Calculated properties

[rev-vdW-DF2] amorphous SiO2 with 4.1 OH per nm², band of the bend of OH bonded to Si (the highest in wavenumber of 3 such; one mode per cell) at the reacting site after the step O-H* + SiMe3Cl → O-SiMe3* + HCl, 1.5 nm² cell (remark: not checked against measurements; one small patch, and a learned potential made the glass; the product may have lower forms): surface-normal component of the infrared intensity per cell = 31 km/mol
[PBEsol] otherwise hydrogen-saturated 2×1 silicon (001) surface, band of the rock of GeH3 bonded to Ge (mixed with the rock of GeH3 bonded to Si; 2 modes per cell) at the reacting site after the step Ge2H6(g) → GeH3* + GeH3* (at neighbouring atoms of two dimers in one row (bare Si and bare Ge)), cell covering 2.4 square nanometres (remark: not checked against measurements; the product may have lower forms; rough, from few k-points): integrated IR absorption intensity per cell, summed over both in-plane polarisations = 3.6 km/mol